DFT results

At the PBEsol level, cubic WTaFe2 [Fm-3m, #225] shows a density of 14.63 g/cc, a nearest-neighbor distance averaged over all atoms of 2.599 angstrom, a unit-cell parameter a of 6.003 angstrom and an average distance from the W site to its 8 nearest neighbors of 2.599 angstrom. According to PBEsol, half-Heusler YNiBi [F-43m] (-3% biaxial strain in the (001) plane) has a density of 9.500 g/cc, a nearest-neighbor distance averaged over all atoms of 2.727 angstrom, a shortest Y–neighbor distance in the first coordination shell of 2.727 angstrom, a largest Y–ligand distance in the first coordination shell of 2.727 angstrom and a strain perpendicular to the (001) plane of 1.560 %. According to r2SCAN, W2VSi3 [Cm] has a density of 9.940 g/cc, a nearest-neighbor distance averaged over all atoms of 2.480 angstrom, a unit-cell parameter a of 8.825 angstrom, a lattice parameter b of 3.260 angstrom, a c lattice constant of 6.026 angstrom and a conventional unit-cell parameter β of 104.3 °. According to PBEsol, tetragonal CuS [P4_2/mmc, #131] has a density of 4.555 g/cc, a nearest-neighbor distance averaged over all atoms of 2.266 angstrom, a unit-cell parameter a of 3.430 angstrom, a c lattice constant of 5.926 angstrom and an average distance from the S site to its 4 nearest neighbors of 2.266 angstrom. In the lab, CuS (covellite, P63/mmc) shows a density of 4.7 g/cm³ (specific gravity). At the PBE level, rhombohedral LuAlO3 [R3c, #161] shows a density of 8.049 g/cc, a nearest-neighbor distance averaged over all atoms of 1.949 angstrom, a unit-cell parameter a of 5.235 angstrom, a c lattice constant of 13.04 angstrom and a shortest distance between aluminum and a neighbouring atom of 1.890 angstrom. In the lab, LuAlO3 (Pnma) shows a density of 8.4 g/cm³ (298 K, Ce-activated). At the r2SCAN level, orthorhombic ordered TaMoGe1.5Si2.5 [Amm2, #38] shows a density of 8.659 g/cc, a nearest-neighbor distance averaged over all atoms of 2.655 angstrom, a unit-cell parameter a of 9.280 angstrom, a lattice parameter b of 4.651 angstrom, a c lattice constant of 8.106 angstrom and an average distance from the Ta site to its 10 nearest neighbors of 2.683 angstrom. According to PBEsol, MnIr2NiAl4 [Cmmm] has a density of 9.863 g/cc, a nearest-neighbor distance averaged over all atoms of 2.518 angstrom, a unit-cell parameter a of 5.860 angstrom, a lattice parameter b of 11.77 angstrom, a c lattice constant of 5.916 angstrom and an average distance from the Ir site to its 8 nearest neighbors of 2.572 angstrom. At the PBE level, hexagonal BaBi2 [P6/mmm, #191] shows a density of 7.696 g/cc, a nearest-neighbor distance averaged over all atoms of 3.394 angstrom, a unit-cell parameter a of 5.427 angstrom, a c lattice constant of 4.698 angstrom and an average distance from the Bi site to its 3 nearest neighbors of 3.133 angstrom.